Calculated properties

compound	symmetry	case	functional	result
Co2IrNi	I-4m2	-	r2SCAN+rVV10	average DOS within approximately ±0.4 eV of the Fermi level 0.782 states/eV per atom; DOS spin polarization near E_F -43.13 %; largest atomic spin magnetic moment 2.067 Bohr magnetons
MgNi4Al8	C2/m	neutral Ni-on-Al antisite (10-fold site), 26-atom cell	HSEsol	average DOS within approximately ±0.4 eV of the Fermi level 0.280 states/eV per atom